Simulation summary

[PBEsol] W5TiN6 [P3m1]: energy of formation = -0.41 eV per atom
[RS-DDH] Sr2TlIO6 [R3, rhombohedral]: computed smallest direct gap = 4.662 eV